Calculated properties

| Crystal | Symmetry | System | Method | Remark | Result |
|---|---|---|---|---|---|
| MgScCu₂ | - | (10-10) film, thickness: approx. 11 Å, indexing: ordered cell, substitution: Pd for outermost Cu | HISS+SOC | - | near-Fermi-level density of states (DOS, window half-width ≈ 0.2 eV) 0.476 states/eV per atom |
| CoPt₂ | P6̄2m | - | r2SCAN meta-GGA | - | near-Fermi-level density of states (DOS, window half-width ≈ 0.2 eV) 0.747 states/eV per atom; spin polarisation near the Fermi level -67.43 %; largest atomic spin magnetic moment 2.312 Bohr magnetons |
| Fe | Fm-3m | (001) surface, 3.4 Å film | r2SCAN meta-GGA | - | near-Fermi-level density of states (DOS, window half-width ≈ 0.2 eV) 0.763 states/eV per atom; spin polarisation near the Fermi level -65.65 % |
| LaScGa₂ | Fm3̄m | - | HSE06 hybrid DFT | - | near-Fermi-level density of states (DOS, window half-width ≈ 0.2 eV) 0.372 states/eV per atom; Fermi-surface average of v_F 6.272 10⁵ m/s |
| Hf₂C | R3̄m | (101̄1) facet, t_film = 11.1 Å | MVS | - | near-Fermi-level density of states (DOS, window half-width ≈ 0.2 eV) 0.579 states/eV per atom |
| Cu₅Si | P6̄2m | (101̄0) facet, t_film = 15.2 Å | HSE06 hybrid DFT | - | near-Fermi-level density of states (DOS, window half-width ≈ 0.2 eV) 0.256 states/eV per atom |
| Cu₂Al₃ | P3̄m1 | (112̄0) facet, t_film = 6.1 Å | HISS | doubtful | near-Fermi-level density of states (DOS, window half-width ≈ 0.2 eV) 0.196 states/eV per atom |
| LaScP | I4/mmm | (100) surface, 6.3 Å film | r2SCAN meta-GGA | - | near-Fermi-level density of states (DOS, window half-width ≈ 0.2 eV) 1.068 states/eV per atom |
| Pd₅Se | C2/m | (100) facet, t_film = 11.5 Å | DFT-LDA | - | near-Fermi-level density of states (DOS, window half-width ≈ 0.2 eV) 0.860 states/eV per atom |
| Mg₄Sn₃ | Immm | - | r2SCAN+D3(BJ) | - | near-Fermi-level density of states (DOS, window half-width ≈ 0.2 eV) 0.354 states/eV per atom |
| HfNbSnS₆ | P312 | - | MS0 | - | near-Fermi-level density of states (DOS, window half-width ≈ 0.2 eV) 0.231 states/eV per atom |
| Mg₃ScNi₄ | P4/mmm | (110) facet, t_film = 8.7 Å | GAM | - | near-Fermi-level density of states (DOS, window half-width ≈ 0.2 eV) 0.518 states/eV per atom |
| MgNiSn₂ | Cmmm | - | HSE06 hybrid DFT | - | near-Fermi-level density of states (DOS, window half-width ≈ 0.2 eV) 0.282 states/eV per atom; Fermi-surface average of v_F 8.391 10⁵ m/s |
| Ti₂PtNiAl₂ | P6̄m2 | (112̄0) facet, t_film = 6.5 Å | r2SCAN meta-GGA | - | near-Fermi-level density of states (DOS, window half-width ≈ 0.2 eV) 1.112 states/eV per atom |
| CoSn | - | (10-10) film, ca. 10 Å thick | DFT-LDA | - | near-Fermi-level density of states (DOS, window half-width ≈ 0.2 eV) 1.111 states/eV per atom |
| FeBi₂ | I4/mcm | (101) facet, t_film = 10.9 Å | HSE06 hybrid DFT | - | near-Fermi-level density of states (DOS, window half-width ≈ 0.2 eV) 0.310 states/eV per atom; spin polarisation near the Fermi level 20.14 % |
| MoPt₃ | Pmmm | - | r2SCAN meta-GGA | - | near-Fermi-level density of states (DOS, window half-width ≈ 0.2 eV) 0.683 states/eV per atom; Fermi-surface average of v_F 5.614 10⁵ m/s |
| La₃N₂S | P3̄m1 | (112̄0) facet, t_film = 3.8 Å | optB88-vdW | - | near-Fermi-level density of states (DOS, window half-width ≈ 0.2 eV) 0.650 states/eV per atom |
| TiNi₃Zn₂ | P4/mmm | (110) facet, t_film = 5.8 Å | GAM | - | near-Fermi-level density of states (DOS, window half-width ≈ 0.2 eV) 0.610 states/eV per atom |
| HfCoSi | I4/mmm | - | HISS | - | near-Fermi-level density of states (DOS, window half-width ≈ 0.2 eV) 0.403 states/eV per atom |
| Ti₃AuAl₂ | Cmmm | - | r2SCAN+D3(BJ)+SOC | - | near-Fermi-level density of states (DOS, window half-width ≈ 0.2 eV) 0.930 states/eV per atom |
| ZrTa₃Al₂C₂ | P3m1 | (112̄0) facet, t_film = 7.8 Å | DFT (PBEsol) | - | near-Fermi-level density of states (DOS, window half-width ≈ 0.2 eV) 0.576 states/eV per atom |
| La2Ag2O5 | C2/m | - | HSE06 hybrid DFT | - | near-Fermi-level density of states (DOS, window half-width ≈ 0.2 eV) 0.199 states/eV per atom |
| Al | I4/mmm | - | r2SCAN meta-GGA | - | near-Fermi-level density of states (DOS, window half-width ≈ 0.2 eV) 0.370 states/eV per atom; Fermi-surface average of v_F 15.20 10⁵ m/s |